First-principles data

Experimentally, unstrained InS (β, orthorhombic, Pnnm) has a band gap of 2.07 eV (indirect). With PBE+D4, we obtain for InS in R3m (on the lattice of InSe) a calculated band-gap energy of 0.30 eV.
With mBJ, we obtain for AlO3Sc in P63/mmc a calculated band-gap energy of 5.38 eV.
Calculations on Li6CdIn5 in P3m1 (-2.4% biaxial strain in the (0001) plane, other dimensions held) with PBEsol yield a calculated band-gap energy of 0.00 eV.
With r2SCAN, we obtain for Ge2S2Sc2Te3 in Cm a calculated band-gap energy of 0.89 eV.
With vdW-DF, we obtain for Al5CuNi4 in P4/m a calculated band-gap energy of 0.00 eV.
Calculations on CoF4Li in P21/c (under uniaxial strain of -3% in the [100] direction) with PBE0 (remark: not the ground state) yield a calculated band-gap energy of 4.74 eV.
With rev-vdW-DF2, we obtain for NbW3S7Se in P3m1 (+0.8% uniaxial strain along [11-20]) a calculated band-gap energy of 0.00 eV.
With HSE06@PBE, we obtain for Mg3S2Se in P-3m1 (+2% biaxial strain parallel to (11-20), zero out-of-plane strain) a calculated band-gap energy of 2.84 eV.
Calculations on Hg3LiO2 in R-3m with LDA yield a calculated band-gap energy of 0.00 eV.
Experiment gives unstrained AlP (F-43m) a band gap of 2.45 eV (300 K, indirect). With PBE0@PBE, we obtain for 2H-AlP ((11-20) plane strained biaxially by -1.2%) a calculated band-gap energy of 3.08 eV.
With HSE06@PBE, we obtain for PbAl2HfO6 in Imm2 a calculated band-gap energy of 4.56 eV.
Calculations on SnGeO4 in Cmmm with WC yield a calculated band-gap energy of 0.55 eV.
In experiments on unstrained CuSbSe2 (Pnma), the band gap is 1.09 eV. With PBEsol0, we obtain for příbramite (CuSbSe2) in Pnma ((010) plane strained biaxially by +2.4%) a calculated band-gap energy of 1.75 eV.
Experimentally, B2Sc (P6/mmm) at ambient pressure has a band gap of 0 eV (a metal, no gap). Calculations on AlB2-type B2Sc (pressure: 12 GPa) with AM05 yield a calculated band-gap energy of 0.00 eV.
Calculations on AlO3Y in P3m1 (pressure: 6 GPa) with HSE06@PBE yield a calculated band-gap energy of 5.00 eV.
With HSE06, we obtain for Pb2SnTiO6 in P4/mmm a calculated band-gap energy of 3.02 eV.
With LDA, we obtain for a 2D sheet of Ge2SeTe (+3% in-plane biaxial strain) a calculated band-gap energy of 0.62 eV.
With HSE06, we obtain for MoO6W in P21/m (P21/m ordered phase, 0% dissimilar pairs) a calculated band-gap energy of 2.27 eV.
Calculations on Ge2Pb3Te5 in R-3m ((10-10) plane strained biaxially by +2%) with LDA yield a calculated band-gap energy of 0.22 eV.
Experimentally, SiO2 (P3221) has a band gap of 9.0 eV (quartz, approximate). With RPBE, we obtain for α-quartz SiO2 in P3221 a calculated band-gap energy of 5.64 eV.
Calculations on Bi2O6PbSn in R-3 with LAK yield a calculated band-gap energy of 1.96 eV.
Calculations on D019 Ti3Ga in P63/mmc (+3% shear strain between [11-20] and [0001]) with PBE yield a calculated band-gap energy of 0.00 eV.
Calculations on Al2PAs in P3m1 (-2.4% uniaxial strain along [0001], other dimensions held) with WC+SOC yield a calculated band-gap energy of 1.44 eV.
Calculations on RePdAs in P31m with RPBE yield a calculated band-gap energy of 0.00 eV.
In the lab, Al0.5In0.5N (alloy, wurtzite, P63mc) shows an optical gap of 2.56 eV (film, sputtered on sapphire, degenerate n-type 10^20-10^21 cm-3, Burstein-Moss shifted). With HSE06, we obtain for AlInN2 in P4/mmm a calculated band-gap energy of 1.98 eV.
Calculations on Al7Ga2P3As6 in Cm (-3% uniaxial strain along [100]) with PBEsol yield a calculated band-gap energy of 0.94 eV.
With LDA, we obtain for Ge3Si2Sn in P3m1 (under uniaxial strain of +0.5% in the [0001] direction) a calculated band-gap energy of 0.00 eV.
Calculations on Cs2YAuCl6 in Fm-3m with PBE0@PBE yield a calculated band-gap energy of 4.20 eV.
Calculations on Al2Sn2Sr3 in Immm ((001) plane strained biaxially by +3%) with PBEsol yield a calculated band-gap energy of 0.00 eV.
Calculations on AuCe4Cu2Pd in Pmmm (pressure: 3 GPa) with PBE yield a calculated band-gap energy of 0.00 eV.
With GW (G0W0 from PBE), we obtain for HfPtS4 in P2/m (under uniaxial strain of -1.5% in the [001] direction) (remark: doubtful: the step to a band edge, which was taken from another method's bands, may not hold here) a calculated band-gap energy of 1.38 eV.
With HSE06@PBE, we obtain for CdHgZn3Te5 in Cm (+1% uniaxial strain along [001]) a calculated band-gap energy of 1.42 eV.